compound & space group & system & theory & remark & result \\
\hline
InGaAlSb$_3$ & P1, No. 1 & P1 ordering & r2SCAN & doubtful: it includes the strain energy of another functional's geometry & formation energy from the elements 0.0 eV per atom \\
ZnBeSeTe & P3m1, No. 156 & - & SCAN & doubtful: it includes the strain energy of another functional's geometry & formation energy from the elements -0.6 eV per atom \\
MgVF$_6$ & Fm-3m, No. 225 & - & r2SCAN & doubtful: the run may have ended in a false, metastable or unconverged electronic or spin state & formation energy from the elements -3.4 eV per atom \\
RbPbRhF$_6$ & F-43m, No. 216 & lattice fixed to that of RbBaRhF$_6$ & HSE06 & - & mean nearest-neighbour distance 2.185 angstrom; mean distance between the lead site and the 12 closest atoms 2.950 angstrom \\
W$_3$VS$_6$Se$_2$ & P3m1, No. 156 & 2 GPa & HSE03 & - & largest on-site spin moment 0.975 μ_B \\
Pb$_4$Zn$_3$Se$_7$ & R3m, No. 160 & - & rMS-RPBEl & doubtful: it includes the strain energy of another functional's geometry & formation energy from the elements -0.3 eV per atom \\
TiMo$_3$S$_2$Se$_6$ & P3m1, No. 156 & - & r2SCAN+rVV10 & - & 589 nm reflectivity 39.66 %; index of refraction at 589 nm 4.296; imaginary part of the refractive index at 589 nm 0.654; index of refraction at 193 nm 1.317; imaginary part of the refractive index at 193 nm 2.108 \\
Sc$_2$InTe & P6$_3$/mmc, No. 194 & - & LDA & - & cell volume per atom 24 Å³/atom \\
CaLa$_3$Pt$_2$Si$_2$ & P-1, No. 2 & - & PET-MAD-S 1.6 (machine-learned potential) & - & transverse wave speed c$_T$ in a polycrystalline solid 1.525 km/s; Debye temperature (elastic) 174.2 K \\
Pb$_2$MnNSb & P4/mmm, No. 123 & - & PBEsol+SOC & not the ground state & N(E) within ~0.2 eV of E$_F$ 0.567 states/eV per atom; largest on-site spin moment 3.715 μ_B; magnitude of the largest atomic orbital magnetic moment 0.010 μ_B \\
VPO5 & P42/mbc & +1% uniaxial strain along [001] & r2SCAN+D3(BJ) & - & reciprocal of the direction-averaged inverse hole effective mass 4.638 m_0 \\
NiBi$_2$O$_6$ & P4$_2$/mnm, No. 136 & without spin polarization & PBEsol & - & N(E) within ~0.4 eV of E$_F$ 0.440 states/eV per atom; energy with respect to the ferromagnetically initialized state 11.93 meV per Ni atom \\
WAu$_5$ & P-62m, No. 189 & - & EAM (force field) & - & lowest zone-center optical phonon frequency (negative if imaginary) 49.60 cm⁻¹ \\
Ni$_2$AuAl & F-43m, No. 216 & - & PBEsol & - & formation energy from the elements -0.3 eV per atom \\
CoCuAg & I4mm, No. 107 & 8 GPa & HSE06 & - & N(E) within ~0.2 eV of E$_F$ 0.436 states/eV per atom; spin polarization near E$_F$ -47.08 %; largest on-site spin moment 2.356 μ_B \\
SrAlBr6 & Fm-3m & - & AM05 & - & formation energy from the elements -1.4 eV per atom \\